Simulation summary

[transition-state theory on PBE0-D3(BJ)] gas-phase reaction SiHMe(OEt)2 + HF → SiMeF(OEt)2 + H2 (remark: not checked against measurements; the barrier from the reactants' complex may be much higher): log10 of the pseudo-first-order rate coefficient (s⁻¹) at 200 °C under 100 Pa of the co-reactant = -8.0, log10 of the pseudo-first-order rate coefficient (s⁻¹) at 300 °C under 100 Pa of the co-reactant = -6.2, log10 of the pseudo-first-order rate coefficient (s⁻¹) at 400 °C under 100 Pa of the co-reactant = -5.0